TiMoSiGe₃ in C2, monoclinic
functional: PBEsol
bulk modulus B: 155 GPa

AuAgTi in I4mm, tetragonal, cell parameters taken from TiPtAu
functional: WC
magnetization M: 0.13 μ_B/atom

BiLu₂SbO₆ in R3, rhombohedral
functional: MS-B86bl
remark: doubtful: this method may have relaxed the cell to another structure than the given one
average volume per atom: 17.3 A^3/atom

In₂AsBi in I4̄2d, tetragonal
functional: PET-MAD-S 1.6+D3(BJ) (machine-learned potential)
bulk modulus B: 47 GPa